Calculated properties

1. hydroxylated bixbyite In$_2$O$_3$(111) with 3.4 bridging OH per nm², etch step *In + *OH + HF(g) + HF(g) → *In-F + HF(g) + H2O(g) (HF turning OH into H2O, with a second HF as the proton's relay), computational cell spanning 1.78 nm² in the surface plane: RPBE//r2SCAN+rVV10 (remark: not checked against measurements; includes a rearrangement after desorption) E$_{des}$ (both gaseous products together) 0.79 eV
2. slab of AlN(0001) with H$_2$O on one quarter of the topmost Al atoms and OH on all the others, etch step *Al + *OH + HCl(g) + H2O(g) → *Al-Cl + H2O(g) + H2O(g) (HCl turning OH into H2O, with H2O as the proton's relay), computational cell spanning 1.00 nm² in the surface plane: RPBE//r2SCAN+rVV10 (remark: not checked against measurements; a better way to the gas may need less; other bonds change too; the polar slab has an unscreened field; the product has a lower form; the product is barely a minimum; the surface is metastable, as it has a lower form) E$_{des}$ (both gaseous products together) 1.55 eV
3. hydroxylated α-Al$_2$O$_3$(0001) surface (15.3 bridging OH/nm²), etch step *Al + *OH + HF(g) + H2O(g) → *Al-F + H2O(g) + H2O(g) (HF turning OH into H2O, with H2O as the proton's relay), simulation cell with a 1.37 nm² cross-section parallel to the surface: rev-vdW-DF2//r2SCAN+rVV10 (remark: not checked against measurements; a better way to the gas may need less; a surface atom is also pulled from its site) combined desorption energy of the two gas-phase products 1.74 eV
4. β-Si3N4(10-10) with 4.5 NH2 and 4.5 NH per nm², etch step (*N)3Si(NH2) + HF(g) + H2O(g) → (*N)3SiF + H2O(g) + NH3(g) (HF replacing NH2, with H2O as the proton's relay), 1.32 nm² cell: HSE06-D3(BJ)//r2SCAN+rVV10 with a CCSD(T) cluster correction (remark: not checked against measurements; a better way to the gas may need less) E$_{des}$ (both gaseous products together) 1.03 eV